Calculated properties

- dissociation of adsorbed CCHCCH2O into adsorbed CCHCCHO and H on Ru(10-11): optB88-vdW//rev-vdW-DF2 (remark: not checked against measurements) reaction energy (each species adsorbed separately) -0.31 eV
- amorphous TiO2 film surface with an areal OH density of 4.1/nm², reaction O-H* + Ti(NMe2)4 → O-Ti(NMe2)3* + HNMe2 (Ti(NMe2)4 = tetrakis(dimethylamido)titanium) at a full inhibitor layer of acetic acid (bound by AcOH + OH* → C2H3O2* + H2O; 4.1 per nm²), less one molecule per cell,, cell footprint 1.46 nm², gas pressure set to 10 Pa: transition-state theory on rev-vdW-DF2//r²SCAN+rVV10 (remark: not checked against measurements; from a constrained structure, not a true saddle; one patch of a glass that a learned potential made; with estimated vibrations) Arrhenius activation energy of the reaction from the adsorbed state (250 °C) 0.16 eV, log10 of the rate constant of the reaction from the adsorbed state in s⁻¹ (250 °C) 6.1, log10 of the reverse rate constant in s⁻¹ (250 °C) -1.3, log10 of the reaction probability per collision (250 °C) -6.8